- C–C bond cleavage in star-shaped C4* to give CCC* + C* on the Si-terminated NbSi2(10-12) surface, star-C4: three bare carbon atoms around a fourth: harmonic transition-state theory on optB88-vdW//rev-vdW-DF2 (remark: the same calculation in rev-vdW-DF2 missed its lab check on barriers; the surface itself rearranges) log10 of the forward rate constant in s⁻¹ (200 °C) 4.8, log10 of the forward rate constant in s⁻¹ (300 °C) 6.3, log10 of the forward rate constant in s⁻¹ (400 °C) 7.4
- reaction Ru(C2H5)Cp(CO)2* → Ru(cyclo[CCHCHCHCH])(C2H5)(CO)2* + H* on Ru(10-15) precovered with 8.9 NH per nm², 1.69 nm² cell: harmonic transition-state theory on rev-vdW-DF2 (remark: this method missed its lab check on clean surfaces' barriers; may be too fast, as any rise to the separated fragments isn't counted) log10 of the forward rate constant in s⁻¹ (200 °C) 3.8, log10 of the forward rate constant in s⁻¹ (300 °C) 5.5, log10 of the forward rate constant in s⁻¹ (400 °C) 6.8, log10 of the reaction probability per collision from the gas (300 °C, if the layer doesn't block it) -0.5
- the reaction Mo(CH2CHCH2)Cp(CO)2* → Mo(CH2CHCH2)Cp(CO)* + CO* on Mo(110) precovered with 1.1 (Cp) per nm², 1.75 nm² cell: harmonic transition-state theory on RPBE//rev-vdW-DF2 (remark: it may split as it lands; may be too fast, as any rise to the separated fragments isn't counted) log10 of the forward rate constant in s⁻¹ (200 °C) 9.2, log10 of the forward rate constant in s⁻¹ (300 °C) 9.8, log10 of the forward rate constant in s⁻¹ (400 °C) 10.2
- reaction cyclo[CH(SiCl2)CHCHCHCH]* → cyclo[CH(SiCl)CHCHCHCH]* + Cl* on Ni/Si-terminated NiSi(010) (axes b < a < c): harmonic transition-state theory on rev-vdW-DF2 (remark: this method missed its lab check on barriers; the saddle has no imaginary mode on a rigid slab) log10 of the forward rate constant in s⁻¹ (200 °C) 9.3, log10 of the forward rate constant in s⁻¹ (300 °C) 9.8, log10 of the forward rate constant in s⁻¹ (400 °C) 10.3, log10 of the backward rate constant in s⁻¹ (300 °C, per site at unit coverages) 7.8
- CH3N(C)CH2CHCH2* + O* → CH3N(C)CH2CCH2* + OH* on Ni(111): harmonic transition-state theory on rev-vdW-DF2 (remark: this method missed its lab check on barriers) log10 of the forward rate constant in s⁻¹ (200 °C, per site at unit coverages) 0.4, log10 of the forward rate constant in s⁻¹ (300 °C, per site at unit coverages) 2.7, log10 of the forward rate constant in s⁻¹ (400 °C, per site at unit coverages) 4.3, log10 of the backward rate constant in s⁻¹ (300 °C, per site at unit coverages) 4.6
- the reaction SiBr3N(CH3)2* → SiBr2N(CH3)2* + Br* on Si-terminated tetragonal MoSi2(112): harmonic transition-state theory on rev-vdW-DF2 (remark: this method missed its lab check on barriers) log10 of the forward rate constant in s⁻¹ (200 °C) 6.8, log10 of the forward rate constant in s⁻¹ (300 °C) 7.9, log10 of the forward rate constant in s⁻¹ (400 °C) 8.6, log10 of the backward rate constant in s⁻¹ (300 °C, per site at unit coverages) -5.9, log10 of the reaction probability per collision from the gas (300 °C) -2.6
- cleavage of hydrogen from surface-bound C2H5, with CH3CH and H both staying adsorbed, on Al3Ti(110) terminated by aluminum: harmonic transition-state theory on r2SCAN+rVV10//rev-vdW-DF2 (remark: the same calculation in rev-vdW-DF2 missed its lab check on barriers) log10 of the forward rate constant in s⁻¹ (200 °C) 3.2, log10 of the forward rate constant in s⁻¹ (300 °C) 4.7, log10 of the forward rate constant in s⁻¹ (400 °C) 5.9, log10 of the backward rate constant in s⁻¹ (300 °C, per site at unit coverages) 6.4
- the reaction CHCHCH2O* → CCHCH2O* + H* on Co(0001): harmonic transition-state theory on r2SCAN+rVV10//rev-vdW-DF2 (remark: the same calculation in rev-vdW-DF2 missed its lab check on barriers) log10 of the forward rate constant in s⁻¹ (200 °C) 11.6, log10 of the forward rate constant in s⁻¹ (300 °C) 11.9, log10 of the forward rate constant in s⁻¹ (400 °C) 12.1, log10 of the backward rate constant in s⁻¹ (300 °C, per site at unit coverages) 8.1
- splitting of surface-bound SiHF2 into surface-bound SiF2 and one hydrogen adatom on the silicon/titanium-terminated (131) face of C54 TiSi2 (a-axis shortest, c-axis longest): harmonic transition-state theory on r2SCAN+rVV10//rev-vdW-DF2 (remark: the same calculation in rev-vdW-DF2 missed its lab check on barriers) log10 of the forward rate constant in s⁻¹ (200 °C) 7.0, log10 of the forward rate constant in s⁻¹ (300 °C) 8.2, log10 of the forward rate constant in s⁻¹ (400 °C) 9.0, log10 of the backward rate constant in s⁻¹ (300 °C, per site at unit coverages) 9.1
- the reaction Ru(C6H6)(chd)* → Ru(cyclo[CH2CHCHCHCHCH])(C6H6)* + H* on Al-terminated RuAl(100), chd: 1,3-cyclohexadiene: harmonic transition-state theory on RPBE//rev-vdW-DF2 (remark: the barrier may be too low, as DFT didn't follow the whole path; the reactant is unbound in this method, so this means little) log10 of the forward rate constant in s⁻¹ (200 °C) 1.4, log10 of the forward rate constant in s⁻¹ (300 °C) 3.2, log10 of the forward rate constant in s⁻¹ (400 °C) 4.5
- elementary step H2O* + * → OH* + H* on Rh(211): harmonic transition-state theory on RPBE//rev-vdW-DF2 log10 of the forward rate constant in s⁻¹ (200 °C) 4.8, log10 of the forward rate constant in s⁻¹ (300 °C) 6.1, log10 of the forward rate constant in s⁻¹ (400 °C) 6.9, log10 of the backward rate constant in s⁻¹ (300 °C, per site at unit coverages) 2.9, log10 of the reaction probability per collision from the gas (300 °C) -7.0
- CCHCHO* + O* → CCHCO* + OH* on Cu(111): harmonic transition-state theory on RPBE//rev-vdW-DF2 log10 of the forward rate constant in s⁻¹ (200 °C, per site at unit coverages) 4.6, log10 of the forward rate constant in s⁻¹ (300 °C, per site at unit coverages) 6.3, log10 of the forward rate constant in s⁻¹ (400 °C, per site at unit coverages) 7.5, log10 of the backward rate constant in s⁻¹ (300 °C, per site at unit coverages) 5.1